First-principles data

Task: estimate the r2SCAN+rVV10 result for RbAcTiS4 (space group P21/m, monoclinic).
Answer: formation energy per atom -1.94 eV/atom